Simulation summary

Compound  Symmetry  Functional  N(EF) [per eV per atom]
La2SnBi  Cmcm  r2SCAN+rVV10  0.50